First-principles data

r²SCAN predicts that a neutral N vacancy (site 4 of 4) in Hf2ZrNbN4 (Pmm2) (cell size N_atoms = 32) has a density of states within about 0.4 eV of the Fermi energy of 0.345 states/eV per atom. PBEsol predicts that Ni incorporated on the Al sublattice in YScPt4Al2 (P-6m2) (substitution level 1/8) has a density of states within about 0.4 eV of the Fermi energy of 0.518 states/eV per atom. r²SCAN predicts that a nanosheet of HfNbSn2S8 has a density of states within about 0.4 eV of the Fermi energy of 0.265 states/eV per atom. vdW-DF2 gives the neutral H interstitial in Ca2Pd3Au (R-3m) (cell size N_atoms = 24) a density of states within about 0.4 eV of the Fermi energy of 0.411 states/eV per atom. r²SCAN+SOC predicts that Cd incorporated on the Pd sublattice in TiPt9Pd2 (P4/mmm) (substitution level 1/4) has a density of states within about 0.4 eV of the Fermi energy of 0.931 states/eV per atom. r²SCAN predicts that Mg incorporated on the Ni sublattice in ZrNi2Si2 (I4/mmm) (substitution level 1/10) has a density of states within about 0.4 eV of the Fermi energy of 0.473 states/eV per atom. LDA predicts that a neutral Al vacancy in ScCu9Al2 (C2/m) (cell size N_atoms = 36) has a density of states within about 0.4 eV of the Fermi energy of 0.451 states/eV per atom. r²SCAN gives Zr incorporated on the Hf sublattice in Hf2WCr3 (R-3m) (6.25% Zr substitution) a density of states within about 0.4 eV of the Fermi energy of 0.611 states/eV per atom.